r²SCAN+rVV10 gives triclinic C26H24CuF2N4O8 (P-1, #2) an electron DOS effective mass of 12 mₑ, a CB effective density of states at 300 K of 1e+21 cm^-3, an energy separation to the next conduction band of the same spin of 0.79 eV, an absolute energy difference between the majority- and minority-spin conduction band edges of 0.77 eV, a density-of-states mass md* for holes of 8.1 mₑ and a 300 K effective density of valence-band states NV of 5.8e+20 cm^-3.
r2SCAN meta-GGA gives orthorhombic Zn6AuAg5 (Immm, #71) an optical reflectivity R at 450 nm of 57 %, an optical reflectivity R at 550 nm of 62 %, an optical reflectivity R at 633 nm of 80 % and an optical reflectivity R at 650 nm of 85 %.